Within RPBE on r2SCAN geometries, Zr-site vacancy in a-ZrB$_2$ (mean over sites) (remark: not checked against measurements; a learned potential made the glass; sites were chosen for an easy hop of the host's atom) is found to have an energy barrier for a neighboring Zr atom to hop into the vacancy of 1.33 eV. Within RPBE on r2SCAN geometries, Zr-site vacancy in a-Zr$_{41}$Si$_{11}$N$_{48}$ (mean over sites) (remark: not checked against measurements; a learned potential made the glass; sites were chosen for an easy hop of the host's atom) is found to have an energy barrier for a neighboring Zr atom to hop into the vacancy of 1.83 eV.